Formula, Space group, System, Method, Remark, Result
orthorhombic potassium metaaluminate, -, ε_biax = +0.8% in the (001) plane, DD-r²SCANH, -, theoretical E_gap 8.1 eV
Cu2GaScS4, I-4, -, MACE-MPA-0 (machine-learned potential), -, Hill shear modulus 19.47 GPa; Hill Young's modulus E_H 53.33 GPa; C11 80.67 GPa; C12 60.01 GPa; C13 60.11 GPa; C33 92.01 GPa
CsRbNa2SeS, "Pmm2, No. 25", -, r2SCAN, -, atomic volume 31 Å³/atom
BaGe3Te4, "Pm, No. 6", ε_biax = +1.5% in the (100) plane, r2SCAN, -, atomic volume 33 Å³/atom
SrMg2Bi2O8, "R-3, No. 148", -, MACE-MPA-0 (machine-learned potential), -, E_form -1.7 eV atom⁻¹
C4H9NO2Se, "P-1, No. 2", -, LDA, doubtful, m_e* 2.52 m0
CuAg3Hg2Si2S8, "P1, No. 1", P = 1.5 GPa, HSE06, -, longest Si–neighbour distance in the first coordination sphere 2.143 angstrom; dilatation ΔV/V -2.297 %
Cs2SCl2Br4, I4/mmm, -, PBEsol, -, E_form -1.1 eV atom⁻¹
Ti2WRuN4, "P-6m2, No. 187", -, HSE06, -, theoretical E_gap 0.0 eV
Hf2ZrSn2Te10, "P-3m1, No. 164", -, rev-vdW-DF2, -, E_form -0.5 eV atom⁻¹
Y3Ni4Sn4, "Immm, No. 71", -, PBEsol, without LO-TO splitting, highest phonon wavenumber at q = 0 (without LO–TO splitting) 219 1/cm
CdPbTeO6, P312, -, PBEsol, -, atomic volume 13 Å³/atom
iron disilicide (FeSi2), "Cmce, No. 64", ε_biax = -2% in the (010) plane, HSE06, doubtful: two programs disagree under PBEsol, m_e* 2.49 m0
NaCdI3, "R-3, No. 148", ε_biax = -1% in the (0001) plane, r2SCAN, -, atomic volume 36 Å³/atom
Ag5Ga2, "P-1, No. 2", -, PET-OMat-S (machine-learned potential), -, Hill shear modulus 12.30 GPa; Hill Young's modulus E_H 35.04 GPa; Poisson's ratio (Voigt–Reuss–Hill average) 0.424; longitudinal acoustic velocity (polycrystalline average) 3.194 km s⁻¹; transverse acoustic velocity v_T in polycrystalline form 1.160 km s⁻¹; Debye temperature derived from elastic moduli 150.8 K
W3FeS4, P-1, -, MACE-MPA-0 (machine-learned potential), -, atomic volume 17 Å³/atom